Simulation summary

Q: What does PET-OMat-S (machine-learned potential) give for Y2Sc2Ga3N7 (Imm2, No. 44)?
A: The formation energy is -1.00 eV per atom.